Cr at the Σ13 (431)[1̄11] symmetric tilt grain boundary in bcc Mo, one impurity atom per 1.01 nm² by DFT-r2SCAN (remark: not checked against measurements) -> free-surface segregation energy from a substitutional site in bulk Mo (negative if bound) (solute at its most stable site on either fracture surface) -0.57 eV